First-principles data

Task: estimate the r2SCAN-L result for a sheet of PbZnSe2 [P63mc] (number of layers: 1) (remark: doubtful).
Answer: electron affinity χ 2.33 eV

Task: estimate the DFT (LDA) result for Rh(Sn) in Sr2SnO4 [Cmce] (1 out of 4) (remark: doubtful: it includes the strain energy of another functional's geometry).
Answer: substitution energy 3.14 eV

Task: estimate the DFT-PBEsol result for a (100) film of ScNiSn (about 10 Å thick, with indium in place of the outermost tin).
Answer: density of states within about 0.2 eV of the Fermi energy 0.688 states/eV per atom

Q: What does DFT (r2SCAN) give for Pb substituting for V in YVO4 [I41/amd] (1 in 6) (remark: doubtful)?
A: The net μ_spin per cell is 1 μB and the maximum site-projected spin moment is 0.155 μB.

Q: What does DFT (r2SCAN) give for the (110) PtPdTe4 surface [C2/m] (4.0 Å thick film)?
A: The density of states within about 0.2 eV of the Fermi energy is 0.654 states/eV per atom.

Task: estimate the r2SCAN+rVV10 result for Pd substituting for Ni in SrNiCu2Ga4 [R-3m] (1 in 4).
Answer: density of states within about 0.4 eV of the Fermi energy 0.332 states/eV per atom

Task: estimate the DFT (r2SCAN) result for Cd(Sn) in Ba5Al5Sn [P-6m2] (1 out of 4).
Answer: substitution energy 1.78 eV

Task: estimate the DFT-PBEsol result for Co substituting for Sn in Ta3Sn [Pm-3n] (6.25% Co).
Answer: density of states within about 0.4 eV of the Fermi energy 0.979 states/eV per atom